DFT results

| Formula | Symmetry | Case | Method | Remark | Result | experimental value |
|---|---|---|---|---|---|---|
| Na3TeF | Pm-3m | +1.5% biaxial strain in (001), no Poisson relaxation | revTPSS | - | hole mass (harmonic mean over directions) 0.803 m_e; energy relative to the unstrained cell 0.442 meV/atom; mean in-plane stress, positive in tension 1.075 GPa | - |
| ZnCN2 | P63/mmc | - | PBEsol+SOC | doubtful | hole mass (harmonic mean over directions) 1.428 m_e | - |
| BaRhO6I | P312 | - | MACE-MPA-0 (machine-learned potential) | - | shear modulus (Hill average) 33.23 GPa; Young's modulus (Hill average) 87.23 GPa; elastic constant C11 141.2 GPa; elastic constant C12 64.01 GPa; elastic constant C13 43.03 GPa; elastic constant C33 121.3 GPa | - |
| Ag2Sb2MnSe6 | C2/m | - | r2SCAN+rVV10 | - | volume 23.4 Å³/atom | - |
| FeIr4In3 | P4/mmm | +2.4% biaxial strain in the (001) plane | HSE | - | calculated band gap 0.00 eV | - |
| La2Pd4Pt2Al | C2/m | +2.4% strain applied along the [001] axis | r²SCAN | - | longest distance from Pt to its first shell of neighbours 2.511 Å; mean transverse strain -0.760 % | - |
| ordered Cs0.5Rb0.5CaAs | P4mm | - | GGA-PBEsol | - | calculated band gap 1.29 eV | - |
| PbH3BrClF | Pnma | at p = 4 GPa | rVV10 | - | lowest optical phonon at the zone centre (negative if imaginary) 24.35 cm⁻¹ | - |
| manganese tetraboride | Immm | +2.4% (100) biaxial strain | GGA-PBEsol | - | lattice constant a 2.903 Å; lattice constant b 4.699 Å; lattice constant c 5.475 Å; density 4.366 g/cm³; mean distance to the nearest neighbour 1.811 Å; shortest distance from B to its first shell of neighbours 1.740 Å | unstrained MnB4 (monoclinic): density 4.45 g/cm³ (theoretical density) |
| TiMoN2 | P-3m1 | - | WC | - | density of states within about 0.2 eV of the Fermi level 0.319 states/eV per atom | - |
| V4W5 | I4/mmm | - | GGA-PBEsol | - | volume 14.4 Å³/atom | - |
| B2 cesium bromide | - | -1.6% (110) biaxial strain | r²SCAN | - | energy relative to the unstrained cell 2.384 meV/atom; mean in-plane stress, positive in tension -0.559 GPa | - |